DFT results

formula; symmetry; method; result
orthorhombic K3AmSi2O7; Cmcm; DFT-r2SCAN; "minimum Si–O interatomic distance 1.62 angstrom; minimum Am–O interatomic distance 2.35 angstrom; minimum K–O interatomic distance 2.74 angstrom"
C20H15NS; P21; r2SCAN+rVV10; "minimum H–N interatomic distance 1.01 angstrom; minimum C–H interatomic distance 1.08 angstrom; C–C nearest-neighbor distance 1.37 angstrom; minimum C–N interatomic distance 1.37 angstrom; minimum C–S interatomic distance 1.71 angstrom"
monoclinic K3Cr2HfSe6; C2/m; r2SCAN+rVV10; "minimum Cr–Se interatomic distance 2.62 angstrom; minimum Hf–Se interatomic distance 2.67 angstrom; minimum K–Se interatomic distance 3.20 angstrom"
orthorhombic ZrCr2; Cmcm; DFT-r2SCAN; "Cr–Cr nearest-neighbor distance 2.49 angstrom; minimum Zr–Cr interatomic distance 2.91 angstrom"
hexagonal Zr4InGeN2; P-6m2; DFT-r2SCAN; "minimum Zr–N interatomic distance 2.27 angstrom; minimum Zr–Ge interatomic distance 2.85 angstrom; minimum Zr–In interatomic distance 3.12 angstrom"
Ni3TeO8; P2; r2SCAN+U; "minimum Ni–O interatomic distance 1.89 angstrom; minimum Te–O interatomic distance 1.91 angstrom"
monoclinic Ni5Sn3; C2/c; DFT-r2SCAN; "minimum Ni–Sn interatomic distance 2.49 angstrom; Ni–Ni nearest-neighbor distance 2.59 angstrom"
monoclinic MgAg6Al3; P21/m; DFT-r2SCAN; "minimum Ag–Al interatomic distance 2.68 angstrom; minimum Mg–Ag interatomic distance 2.85 angstrom; Ag–Ag nearest-neighbor distance 2.86 angstrom"
orthorhombic ScCo6Ga6; Immm; DFT-r2SCAN; "Co–Co nearest-neighbor distance 2.45 angstrom; minimum Co–Ga interatomic distance 2.49 angstrom; minimum Sc–Ga interatomic distance 2.84 angstrom"
AgSbOS; Pbcm; DFT-r2SCAN; "minimum Sb–O interatomic distance 2.07 angstrom; minimum Sb–S interatomic distance 2.45 angstrom; minimum Ag–S interatomic distance 2.48 angstrom"
monoclinic CaThBr6; C2/m; r2SCAN+rVV10; "minimum Th–Br interatomic distance 2.82 angstrom; minimum Ca–Br interatomic distance 2.88 angstrom"
La3FeAu; C2/m; DFT-r2SCAN; "Fe–Fe nearest-neighbor distance 2.41 angstrom; minimum La–Fe interatomic distance 2.95 angstrom; minimum La–Au interatomic distance 3.08 angstrom"
rhombohedral Mg2IrGa3; R-3m; DFT-r2SCAN; "minimum Ir–Ga interatomic distance 2.57 angstrom; minimum Mg–Ga interatomic distance 2.96 angstrom"
C10H2F4; P21/c; r2SCAN+rVV10; "minimum C–H interatomic distance 1.07 angstrom; C–C nearest-neighbor distance 1.21 angstrom; minimum C–F interatomic distance 1.33 angstrom"
La2NiIr4Sb3; P-4m2; DFT-r2SCAN; "minimum Ir–Sb interatomic distance 2.56 angstrom; minimum Ni–Ir interatomic distance 2.57 angstrom; minimum La–Ir interatomic distance 3.32 angstrom"
hexagonal Ba5Mg18Si13; P-62m; DFT-r2SCAN; "Si–Si nearest-neighbor distance 2.41 angstrom; minimum Mg–Si interatomic distance 2.67 angstrom; minimum Ba–Si interatomic distance 3.37 angstrom"
Mn2GeI6; P-31m; r2SCAN+U+rVV10; "minimum Mn–I interatomic distance 2.92 angstrom; minimum Ge–I interatomic distance 2.99 angstrom"
rhombohedral Zr2Zn16Ga; R3m; DFT-r2SCAN; "Zn–Zn nearest-neighbor distance 2.45 angstrom; minimum Zn–Ga interatomic distance 2.55 angstrom; minimum Zr–Ga interatomic distance 2.94 angstrom; minimum Zr–Zn interatomic distance 2.99 angstrom"
orthorhombic PdCu5Ge2; Pbam; DFT-r2SCAN; "Cu–Cu nearest-neighbor distance 2.55 angstrom; minimum Cu–Ge interatomic distance 2.58 angstrom; minimum Pd–Ge interatomic distance 2.61 angstrom"
Ba2Pd3Sn5; Ibam; DFT-r2SCAN; "minimum Pd–Sn interatomic distance 2.72 angstrom; minimum Ba–Sn interatomic distance 3.41 angstrom"
monoclinic LiCd3PS6; Cc; DFT-r2SCAN; "minimum P–S interatomic distance 2.04 angstrom; minimum Li–S interatomic distance 2.42 angstrom; minimum Cd–S interatomic distance 2.48 angstrom"
BaSr4In2; R-3m; DFT-r2SCAN; "minimum Sr–In interatomic distance 3.46 angstrom; minimum Ba–Sr interatomic distance 3.83 angstrom"
Ba2Rh2Sn3; C2/m; DFT-r2SCAN; "minimum Rh–Sn interatomic distance 2.70 angstrom; minimum Ba–Rh interatomic distance 3.30 angstrom"
tetragonal La6Co13Sn; I4/mcm; DFT-r2SCAN; "Co–Co nearest-neighbor distance 2.36 angstrom; minimum La–Co interatomic distance 3.04 angstrom; minimum La–Sn interatomic distance 3.40 angstrom"